PET-OMat-S (machine-learned potential) predicts that C49 TiSi2 (space group Cmcm, #63) (+4.5% uniaxial strain along [001], other dimensions held) (remark: without LO-TO splitting) has a highest optical phonon frequency at Γ of 404 cm-1.
PET-MAD-S 1.6+D3(BJ) (machine-learned potential) predicts that BaCu2GeSe4 (space group I222) (+1.5% biaxial strain in the (001) plane, other dimensions held) (remark: without LO-TO splitting) has a highest optical phonon frequency at Γ of 268 cm-1.
r²SCAN+D3(BJ) predicts that RbBeCl3 (space group Cmc21) (remark: without LO-TO splitting) has a highest optical phonon frequency at Γ of 630 cm-1.
MACE-MPA-0 (machine-learned potential) predicts that Pb2CdSn3Se6 (space group C2/m, #12) (remark: without LO-TO splitting) has a highest optical phonon frequency at Γ of 145 cm-1.
PBEsol predicts that Ir4P4TeSe3 (space group R3) (on the lattice of Ir4As4TeSe3) (remark: without LO-TO splitting) has a highest optical phonon frequency at Γ of 375 cm-1.
r2SCAN predicts that RbAu3Se2 (space group P-3m1, #164) (remark: without LO-TO splitting) has a highest optical phonon frequency at Γ of 242 cm-1.
PBEsol predicts that Ga2AlBSb4 (space group P3m1, #156) (+2% biaxial strain in the (0001) plane, other dimensions held) (remark: without LO-TO splitting) has a highest optical phonon frequency at Γ of 507 cm-1.
r2SCAN gives CaScCu2Pb2 (space group P-3m1) (remark: without LO-TO splitting) a highest optical phonon frequency at Γ of 209 cm-1.
HSE06 predicts that Zn2SnSiO6 (space group R3) (remark: without LO-TO splitting) has a highest optical phonon frequency at Γ of 718 cm-1.
HSE06 predicts that Cu2HgSiSeS2Te (space group Cm, #8) (-1.5% uniaxial strain along [100], other dimensions held) (remark: without LO-TO splitting) has a highest optical phonon frequency at Γ of 482 cm-1.
PET-OMat-S (machine-learned potential) predicts that Al2Se2Te (space group I41md, #109) (remark: without LO-TO splitting) has a highest optical phonon frequency at Γ of 416 cm-1.
PBEsol predicts that TeSeO6 (space group R-3) (+2.4% uniaxial strain along [0001], other dimensions held) (remark: without LO-TO splitting) has a highest optical phonon frequency at Γ of 708 cm-1.
r2SCAN gives In2Au3As5 (space group R3m, #160) (on the lattice of In2Au3Sb5) (remark: without LO-TO splitting) a highest optical phonon frequency at Γ of 163 cm-1.
PBEsol predicts that Be6S5O (space group P31m, #157) (-0.8% biaxial strain in the (0001) plane) (remark: without LO-TO splitting) has a highest optical phonon frequency at Γ of 686 cm-1.
MACE-MPA-0 (machine-learned potential) gives Ga5P2AsSb2 (space group R3m) (remark: without LO-TO splitting) a highest optical phonon frequency at Γ of 354 cm-1.
r2SCAN gives RbKTl2Ag4Te4 (space group C2/m, #12) (remark: without LO-TO splitting) a highest optical phonon frequency at Γ of 145 cm-1.
SevenNet-0 (machine-learned potential) predicts that CaGaAsO (space group P63mc) (remark: without LO-TO splitting) has a highest optical phonon frequency at Γ of 522 cm-1.
PET-MAD-S 1.6 (machine-learned potential) gives Ba2Au3Si (space group Pmm2) (remark: without LO-TO splitting) a highest optical phonon frequency at Γ of 313 cm-1.
r2SCAN predicts that CoGe (space group Pnma, #62) (remark: without LO-TO splitting) has a highest optical phonon frequency at Γ of 304 cm-1.
rev-vdW-DF2 gives CaAl2Ge2 (space group P-3m1, #164) (on the lattice of YAl2Ge2) (remark: without LO-TO splitting) a highest optical phonon frequency at Γ of 293 cm-1.
PBEsol predicts that Ti6ZnGa (space group Pm-3, #200) (remark: without LO-TO splitting) has a highest optical phonon frequency at Γ of 331 cm-1.
r²SCAN+rVV10 gives Cd3Sb2S4Te2 (space group R-3m, #166) (remark: without LO-TO splitting) a highest optical phonon frequency at Γ of 261 cm-1.
SevenNet-0 (machine-learned potential) predicts that Zr2W3Al (space group R-3m, #166) (remark: without LO-TO splitting) has a highest optical phonon frequency at Γ of 382 cm-1.
PBEsol predicts that FeMn4 (space group I4/m, #87) (remark: not the ground state; doubtful; without LO-TO splitting) has a highest optical phonon frequency at Γ of 266 cm-1.
BEEF-vdW predicts that HfTi2SiC4 (space group P3m1, #156) (remark: without LO-TO splitting) has a highest optical phonon frequency at Γ of 799 cm-1.
r2SCAN predicts that ordered AlP0.8Sb0.2 (space group I-4, #82) (-4.5% biaxial strain in the (001) plane) (remark: without LO-TO splitting) has a highest optical phonon frequency at Γ of 460 cm-1.
optPBE-vdW predicts that AgIn3As2S2 (space group P-4m2, #115) (at 3 GPa) (remark: without LO-TO splitting) has a highest optical phonon frequency at Γ of 284 cm-1.
SevenNet-l3i5 (machine-learned potential) gives stannite Cu2CdSnSe4 (space group I-42m, #121) (remark: without LO-TO splitting) a highest optical phonon frequency at Γ of 213 cm-1.
SevenNet-0 (machine-learned potential) gives Zr2AuZn (space group P4/mmm, #123) (remark: without LO-TO splitting) a highest optical phonon frequency at Γ of 162 cm-1.
HSE06 gives Zr4PtCu (space group Cmmm) (remark: without LO-TO splitting) a highest optical phonon frequency at Γ of 229 cm-1.
r²SCAN+D3(BJ) gives SnPtS2Te2 (space group P3m1, #156) (+2% biaxial strain in the (0001) plane, other dimensions held) (remark: without LO-TO splitting) a highest optical phonon frequency at Γ of 292 cm-1.
PBEsol gives AgCuAl (space group P-6m2, #187) (remark: without LO-TO splitting) a highest optical phonon frequency at Γ of 297 cm-1.